According to r²SCAN, an In atom (bonded to 4 O and 1 H; to 5 O without the defect; 1.91 Å from the defect) at an O vacancy holding two H (charge +2; as one H on metal and a hydroxyl; the missing O was bonded to 1 In, 1 Ga and 1 Zn; nearest metals Zn at 1.9 Å, In at 2.1 Å, Ga at 2.7 Å, Zn at 3.4 Å and Zn at 3.4 Å) in low-density a-InGaZnO4 (ρ = 5.53 g/cm³) (remark: not checked against measurements; a learned potential made the glass; without the cell's charged background, about 0.2 eV higher per unit of positive charge; with the core hole its sign may differ) has an initial-state indium 1s core-electron binding energy minus its mean value in the film without defects of 0.35 eV and an In 1s binding energy shift in the initial-state approximation, relative to the same atom without the defect of 0.29 eV. According to r²SCAN, an In atom (bonded to 6 O; 3.90 Å from the defect) at interstitial H (charge -1; as H on metal; nearest metals In at 1.9 Å, In at 1.9 Å, In at 2.6 Å, In at 2.6 Å and In at 3.8 Å) in In2O3 in the amorphous phase (remark: not checked against measurements; a learned potential made the glass; usually not the lowest form at this charge; without the cell's charged background, about 0.2 eV higher per unit of positive charge; with the core hole its sign may differ) has an initial-state indium 1s core-electron binding energy minus its mean value in the film without defects of -0.36 eV and an In 1s binding energy shift in the initial-state approximation, relative to the same atom without the defect of -0.01 eV. According to r²SCAN, an In atom (bonded to 5 O; to 6 O without the defect; 2.45 Å from the defect) at an O vacancy holding two H (charge +2; as one H on metal and a hydroxyl; the missing O was bonded to 2 In and 2 Zn; nearest metals In at 2.0 Å, Zn at 2.2 Å, In at 2.4 Å, Zn at 2.7 Å and Zn at 3.1 Å) in amorphous In-Ga-Zn oxide (In:Ga:Zn = 3:1:1) (remark: not checked against measurements; a learned potential made the glass; without the cell's charged background, about 0.2 eV higher per unit of positive charge; with the core hole its sign may differ) has an initial-state indium 1s core-electron binding energy minus its mean value in the film without defects of 0.47 eV and an In 1s binding energy shift in the initial-state approximation, relative to the same atom without the defect of 0.48 eV. According to r²SCAN, an In atom (bonded to 5 O; to 6 O without the defect; 2.82 Å from the defect) at interstitial H (charge -1; as a hydroxyl; nearest metals In at 2.6 Å, In at 2.6 Å, Zn at 2.7 Å, In at 2.8 Å and In at 2.8 Å) in amorphous In-Ga-Zn oxide (In:Ga:Zn = 4:1:1) (remark: not checked against measurements; a learned potential made the glass; metals trap two of the electrons, and in HSE06 such forms are almost never as stable as charge +1; without the cell's charged background, about 0.2 eV higher per unit of positive charge; with the core hole its sign may differ) has an initial-state indium 1s core-electron binding energy minus its mean value in the film without defects of 0.47 eV and an In 1s binding energy shift in the initial-state approximation, relative to the same atom without the defect of 0.62 eV. According to r²SCAN, an In atom (bonded to 5 O; 3.67 Å from the defect) at interstitial H (charge -1; as a hydroxyl; nearest metals In at 2.4 Å, In at 2.5 Å, Ga at 2.9 Å, Ga at 2.9 Å and In at 3.1 Å) in amorphous In-Ga-Zn-O (In:Ga:Zn = 4:2:3) (remark: not checked against measurements; a learned potential made the glass; it may ionize in a larger cell; metals trap two of the electrons, and in HSE06 such forms are almost never as stable as charge +1; includes a lasting rearrangement of the glass; without the cell's charged background, about 0.2 eV higher per unit of positive charge; with the core hole its sign may differ) has an initial-state indium 1s core-electron binding energy minus its mean value in the film without defects of -0.01 eV and an In 1s binding energy shift in the initial-state approximation, relative to the same atom without the defect of 0.07 eV.